DFT results

revPBE run on CrI3, ultrathin sheet finished: electron affinity = 4.43 eV
PBE+D3(BJ) run on GaS (space group R-3m), ultrathin sheet, 2 ML finished: electron affinity = 3.96 eV
LDA run on beta-BrHfN, ultrathin sheet, 3 ML finished: electron affinity = 4.50 eV
LDA run on CoIn2Na3O6 (space group C2/m), (010) slab, film thickness 14.1 Å finished: electron affinity = 3.52 eV
HSE06@PBE run on B4 MgSe, (10-10) slab, film thickness 3.7 Å finished: electron affinity = 2.78 eV
GGA-PBE run on GeSiCSn (space group P3m1), (11-20) surface, 3.7 Å film finished: electron affinity = 4.10 eV
RPBE+D3(BJ) run on ZnCl2 (space group R-3m), sheet, 1 layer finished: electron affinity = 3.08 eV
BLYP+D3 run on C2GeSi (space group R3m), (11-20) slab, H-capped slab of thickness 7.9 Å finished: electron affinity = 2.11 eV
r²SCAN+rVV10 run on AgGaSeTe (space group Cm), (010) surface, 4.0 Å film finished: electron affinity = 4.35 eV
PBE+D3 run on GeO4Sn (space group Cmmm), (010) slab, film thickness 13.1 Å finished: electron affinity = 6.40 eV
GGA-PBE run on cuprite (Cu2O), (111) slab, film thickness 5.0 Å finished: electron affinity = 4.44 eV [measured: Cu2O (cuprite, Pn-3m): electron affinity = 3.1 eV (300 K, approximate)]
revTPSS run on 2H-S2Sn, ultrathin sheet, 2 ML finished: electron affinity = 5.19 eV [measured: S2Sn (P-3m1): electron affinity = 4.16 eV (single crystal, 300 K, slight surface contamination, possible band bending, XPS and IPES)]